Computed values

1. tetragonal CuZr$_{2}$Hf (110) in P4/mmm, 6.7 Å thick film: DFT-PBEsol theoretical energy band gap 0.00 eV
2. BaGaSbF in P4/nmm, (101) surface, 8.3 Å film: DFT-HSE06 theoretical energy band gap 0.69 eV
3. orthorhombic Rh$_{3}$TiZr$_{2}$ (001) in Immm, 21.9 Å thick film: DFT-HSE06 theoretical energy band gap 0.00 eV
4. CuAu5Sn4, (110) film, about 12 Å thick: DFT-r2SCAN theoretical energy band gap 0.00 eV
5. orthorhombic InScYN$_{3}$ (010) in Pmmn, 9.4 Å thick film: DFT (LDA) theoretical energy band gap 1.10 eV
6. NbMoCo4 in P-3m1: DFT-PBEsol theoretical energy band gap 0.00 eV
7. monoclinic cobalt phosphosulphide (110) in P2$_{1}$/c, 11.3 Å thick film: HISS theoretical energy band gap 0.56 eV; vs measured: bulk CoPS (pyrite-type derivative, tetragonal): band gap = 0.4 eV (298 K)
8. tetragonal BaLi$_{2}$As$_{2}$ (100) in I4/mmm, 13.5 Å thick film: DFT-r2SCAN theoretical energy band gap 0.61 eV
9. hexagonal Zn$_{6}$Ag$_{5}$CuSr$_{6}$ in P$\bar{6}$2m: HSE12s theoretical energy band gap 0.00 eV
10. Ca5MgTe4S2 in C2/m: PBE0 theoretical energy band gap 3.20 eV
11. orthorhombic Cu$_{2}$Zn$_{2}$MnZr in Imm2: HSEsol theoretical energy band gap 0.00 eV
12. MgAuCu2 in I4/mmm, (100) surface, 3.9 Å film: DFT-r2SCAN theoretical energy band gap 0.00 eV
13. cubic SnZn$_{3}$Ti$_{12}$ in Im$\bar{3}$m: DFT-PBEsol theoretical energy band gap 0.00 eV
14. orthorhombic CN in Pnnm: DFT-HSE06 theoretical energy band gap 5.37 eV
15. tetragonal Al$_{2}$Cu$_{5}$Si in I4/mmm: DFT-HSE06 theoretical energy band gap 0.00 eV
16. Sc5GeTe4 in I4/m: HSE03 theoretical energy band gap 0.00 eV
17. trigonal Hf$_{9}$Mg$_{2}$CaN$_{3}$ in P$\bar{3}$m1: LAK theoretical energy band gap 0.00 eV
18. orthorhombic ZrZn$_{2}$Ge$_{2}$ (001) in Cmcm, 9.5 Å thick film: r2SCAN+D3(BJ)-ATM theoretical energy band gap 0.00 eV
19. tetragonal Zn$_{4}$HgTe$_{5}$ (100) in I$\bar{4}$m2, 4.4 Å thick film: DFT-r2SCAN theoretical energy band gap 2.05 eV
20. LaCoNiGa5 in Imm2: SOGGA theoretical energy band gap 0.00 eV
21. tetragonal Ti$_{2}$Zr$_{3}$Mg (110) in P4/mmm, 4.3 Å thick film: DFT-HSE06 theoretical energy band gap 0.00 eV
22. trigonal Ce$_{2}$O$_{2}$S (10$\bar{1}$1) in P$\bar{3}$m1, 12.1 Å thick film: DFT-PBEsol theoretical energy band gap 0.00 eV
23. tetragonal SrCsTeF in P4/nmm: SCAN0 theoretical energy band gap 2.50 eV
24. trigonal TaZr$_{2}$SiC$_{4}$ (11$\bar{2}$0) in P3m1, 5.1 Å thick film: DFT-PBEsol theoretical energy band gap 0.00 eV
25. orthorhombic Bi$_{3}$Ni$_{4}$Hf$_{4}$Sb in Fmm2: N12 theoretical energy band gap 0.00 eV
26. monoclinic TaSrF$_{7}$ in P2$_{1}$/m: HSE12s theoretical energy band gap 8.51 eV
27. Au$_{4}$BaAs$_{2}$, (100)-oriented slab, roughly 12 angstroms thick, using the ordered phase's crystallographic axes, outermost gold atoms replaced by mercury: DFT-r2SCAN theoretical energy band gap 0.00 eV
28. Y6Co3Pd2AuC3 in C2/m: DFT-r2SCAN theoretical energy band gap 0.00 eV
29. ZrAgAl in P-6m2, (11-20) surface, 9.0 Å film: DFT-PBEsol theoretical energy band gap 0.00 eV
30. monoclinic TiHf$_{2}$C$_{2}$ in C2/m: DFT-HSE06 theoretical energy band gap 0.00 eV
31. tetragonal Ag$_{3}$Pd$_{4}$ in I4/mmm: DFT-HSE06 theoretical energy band gap 0.00 eV
32. monoclinic NbTiZrN$_{3}$ in C2/c: DFT-HSE06 theoretical energy band gap 0.00 eV